Computed values

When hexagonal Na2AgAuSe2 in P-6m2 is calculated with DFT-r2SCAN, the average DOS within approximately ±0.2 eV of the Fermi level is 0.032 states/eV per atom, the C11 is 83.12 GPa, the C12 is 93.01 GPa, the C13 is 15.72 GPa, the C33 is 31.21 GPa and the C44 is 8.78 GPa.

When an isolated sheet of CrSe2 is calculated with DFT-r2SCAN (remark: not the ground state), the average DOS within approximately ±0.2 eV of the Fermi level is 0.608 states/eV per atom, the spin polarisation in the vicinity of the Fermi level is 74.51 % and the largest local magnetic moment (spin contribution) is 2.639 μ_B.

We ran DFT-HSE06 on orthorhombic CoPt2AgAl4 in Pmmm (remark: doubtful: it relaxed to a cell whose proportions differ from the given one's by over 8%) and found that its average DOS within approximately ±0.2 eV of the Fermi level is 0.221 states/eV per atom, its spin polarisation in the vicinity of the Fermi level is -7.39 % and its largest local magnetic moment (spin contribution) is 1.680 μ_B.

When cubic TaGe in F-43m is calculated with LDA (VWN), the average DOS within approximately ±0.2 eV of the Fermi level is 0.870 states/eV per atom and the mean carrier speed at the Fermi energy is 3.684 10⁵ m/s.

When hexagonal MnRuGe in P63/mmc (on the lattice of MnCoGe) is calculated with DFT-PBEsol, the average DOS within approximately ±0.2 eV of the Fermi level is 0.517 states/eV per atom, the spin polarisation in the vicinity of the Fermi level is -6.91 %, the largest local magnetic moment (spin contribution) is 2.304 μ_B, the E_MCA (positive: easy axis, negative: easy plane) is -0.017 meV/atom, the MAE per unit volume (positive for easy-axis anisotropy) is -0.237 MJ/m³ and the orbital contribution to the magnetic moment of the most magnetic element is 0.018 μ_B.

When tetragonal Al3Ni4 in I4/mmm is calculated with DFT-r2SCAN, the average DOS within approximately ±0.2 eV of the Fermi level is 0.586 states/eV per atom.

We ran TPSS on VZrCN in R3m (+1% uniaxial strain along [0001], other dimensions held) and found that its average DOS within approximately ±0.2 eV of the Fermi level is 0.453 states/eV per atom, its mean carrier speed at the Fermi energy is 3.949 10⁵ m/s, its energy difference ΔE with respect to the unstrained lattice is 1.483 meV/atom and its axial stress under uniaxial loading (tensile positive) is 4.694 GPa.

When Ba3BiO in Pm-3m (-1% biaxial strain in the (111) plane) is calculated with DFT-r2SCAN, the average DOS within approximately ±0.2 eV of the Fermi level is 0.515 states/eV per atom, the energy difference ΔE with respect to the unstrained lattice is 1.825 meV/atom and the mean biaxial stress (tension positive) is -0.806 GPa.